Simulation summary

a free-standing (001) film of 6 cation layers cut from tetragonal (P42/nmc) HfO2 (indexed on a 3.6 × 3.6 × 5.2 Å cell, with 2 × (O replaced by NH) on each face per 25 Å² cell) was studied in r²SCAN on r²SCAN+rVV10 geometries (remark: not checked against measurements; it may have no barrier to the lower form; sensitive to the arrangement of H; only metastable), where its absolute vacuum-level difference between the two surfaces equals 0.00 eV.
a free-standing (101) slab of tetragonal (P42/nmc) ZrO2 with 5 cation layers (Miller indices referred to a 3.6 × 3.6 × 5.2 Å cell, 6 H2O adsorbed per 45 Å² surface cell on each side) was studied in PBEsol on r²SCAN+rVV10 geometries (remark: not checked against measurements; some molecules are loosely bound and turn easily; sensitive to the arrangement of H), where its absolute vacuum-level difference between the two surfaces equals 0.01 eV.
Within LDA on r²SCAN+rVV10 geometries, a free-standing Hf0.5Zr0.5O2 slab (parent phase: monoclinic P21/c, orientation: (-101), cation layers: 8) (Hf/Zr in alternate layers, double-sided adsorption, 2 H2O per side, cell area 35 Å²) (remark: not checked against measurements; sensitive to the arrangement of H) is found to have an absolute vacuum-level difference between the two surfaces of 0.00 eV.